DFT results

When an unsupported 6-cation-layer Hf0.5Zr0.5O2 (110) slab cleaved from the tetragonal P42/nmc phase (2 NH-for-O substitution(s) per 26 Å² surface cell on each side, layer-by-layer Hf/Zr ordering, indices of the 3.6 × 3.6 × 5.2 Å bulk cell) is calculated with HSE06 on r2SCAN+rVV10 geometries (remark: not checked against measurements), the energy of the crystal that it was cut from relative to the bulk monoclinic (P21/c) phase is 124.8 meV per cation.
When an unsupported 8-cation-layer HfO2 (101) slab cleaved from the tetragonal P42/nmc phase (lattice allowed to relax in the film plane, areas evaluated as cut, nothing adsorbed, axes of the 3.6 × 3.6 × 5.2 Å cell) is calculated with r2SCAN on r2SCAN+rVV10 geometries (remark: not checked against measurements), the energy of the crystal that it was cut from relative to the bulk monoclinic (P21/c) phase is 147.5 meV per cation.
When a free-standing (001) film of 6 cation layers cut from polar orthorhombic (Pca21) ZrO2 (polar axis c, with 2 × (O replaced by 2 F) on each face per 27 Å² cell, faces named by its polarization as cut) is calculated with HSE06 on r2SCAN+rVV10 geometries (remark: not checked against measurements), the energy of the crystal that it was cut from relative to the bulk monoclinic (P21/c) phase is 62.7 meV per cation.